Computed values

crystal & functional & minimum adatom–Ta distance at the TS of the lowest-barrier hop [Å] & zTS − z_top(clean) for the lowest-barrier hop [Å] & Bader charge at the saddle point of the lowest-barrier hop [e] & magnitude of the adatom's Hirshfeld spin moment at the transition state of the lowest-barrier hop [μ_B] \\
\hline
a single Ni adatom on Ta(110) under 1.5% of biaxial compression & r2SCAN+rVV10 & 2.37 & 1.80 & -0.61 & 0.00 \\